Computed values

Within optB86b-vdW on r2SCAN geometries, dissolved Zn in TiSi2 (Cmcm) (rich limits set by the pure elements or spontaneous vacancies, ignoring other compounds) (remark: not checked against measurements) is found to have a Q_int (equilibrium, Ti-rich, from the most stable site) of 5.85 eV and a Q_int (equilibrium, Si-rich, from the most stable site) of 5.00 eV.
A Zn dopant on an Al site paired with a vacant Al site in α-Al₂O₃ (charge -1, spin 3/2, about C1 symmetry, nucleus: O with 3 Al at 1.87 to 1.94 Å, with the most spin) was studied in DD-PBE0 on HSE06 geometries (remark: the ground state is unsure), where its ¹⁷O hyperfine coupling (A_xx + A_yy + A_zz)/3 equals -18.3 MHz, its uniaxial hyperfine constant b of the oxygen-17 nucleus (A∥ = a + 2b) equals -42.3 MHz, its oxygen-17 quadrupole coupling constant (QCC) equals -13.8 MHz and its local spin population from Voronoi analysis equals 0.819 electrons.
Within rev-vdW-DF2//r2SCAN+rVV10, the reaction HI(g) → I(surface) + 1/2 H2(g) on gold (100) surface, bare before adsorption, with 5.9 × 10¹⁴ I atoms/cm² adsorbed (1.34 nm² cell) (remark: r2SCAN+rVV10 missed its lab check) is found to have a mean reaction energy between zero coverage and this coverage of -1.20 eV.
Within DFT (r2SCAN), an O atom (bonded to 1 In and 3 Zn; 3.59 Å from the defect) at an O vacancy (charge +2; the missing O was bonded to 4 Zn; nearest metals Zn at 1.9 Å, Zn at 2.2 Å, Zn at 2.5 Å, Zn at 2.5 Å and Zn at 3.3 Å) in a-In-Zn-O (cation ratio In:Zn = 1:5) (remark: not checked against measurements; a learned potential made the glass; without the cell's charged background, about 0.2 eV higher per unit of positive charge; with the core hole its sign may differ) is found to have an O 1s binding energy shift in the initial-state approximation, relative to the O mean in the pristine film of -0.01 eV and a defect-induced initial-state shift in the O 1s binding energy of the same atom of -0.06 eV.
a near-interface V_N–H complex for h-BN on single-layer MoS₂ (1.8 Å into the h-BN from interface 1) was studied in TASK (remark: one site in one model; shallow levels aren't counted; includes a wider rearrangement of the stack; its depth differs with its charge), where its q_stable at E_F = E_V(monolayer MoS₂) equals 2 e and its equilibrium charge state (E_F at the 1L-MoS₂ CBM) equals 0.00 e.
Within r2SCAN on HSE06 geometries, a Hg dopant on a Si site in zinc-blende Si₀.₅Ge₀.₅ (F4̄3m) (an ordered alloy, charge 0, spin 1, about C3v symmetry, nucleus: Si with 4 Ge at 2.36 to 2.41 Å, 2.36 Å from the atom with the most spin, mean of 3 alike) (remark: the ground state is unsure; the isotropic part lacks core polarization) is found to have an isotropic hyperfine constant a(²⁹Si) of 2.10 MHz and an anisotropic HF interaction constant b for ²⁹Si (defined by A∥ = a + 2b) of -0.55 MHz.
Within DD-RSH-CAM, an Er dopant on a Zn site in ordered ZnSe₀.₂₅S₀.₇₅ (P4̄3m) (an ordered alloy) (remark: the carriers may be the host's own; this method missed its lab check; 4f levels left out) is found to have a (+/-) charge transition level above the VBM of 3.48 eV and a (+/-) charge transition level below the CBM of 0.23 eV.
Se-substituted polar orthorhombic HfO₂ (Pca2_1) with Se on 3.12% of the anion sites (stress-free, Hf32O62Se2 cell) was studied in DFT (LDA) (remark: not checked against measurements), where its B_H equals 223 GPa and its Hill-averaged shear modulus equals 96 GPa.